Computed values

W4NbMo3 (Cm) by DFT-r2SCAN -> volumetric mass density 14.46 g/cm³, mean distance to the closest neighbouring atom 2.739 angstrom, unit-cell edge length a 5.485 angstrom, b lattice parameter 8.984 angstrom, length of lattice vector c 5.519 angstrom, β angle of the conventional unit cell 109.5 degrees
KNaCdS2 (I-4m2) by PET-OMAD-S (machine-learned potential) -> enthalpy of formation -0.91 eV atom⁻¹